formula	symmetry	method	formation energy [eV/atom]
BiMnO3	Pc	r2SCAN+U	-1.68
monoclinic Ca2Gd2O5	C2/m	r²SCAN	-3.44
monoclinic TiBN2	C2/c	r²SCAN	-1.14
Gd2GeO5	P21/c	r²SCAN	-3.09
hexagonal Ti3Mn3Ge2Si	P-62m	r²SCAN	-0.63
Ti3B	Cmcm	r²SCAN	-0.38
hexagonal NiRh4Bi5	P63/mmc	r2SCAN+rVV10	-0.16
triclinic InRhTiO5	P-1	r²SCAN	-2.05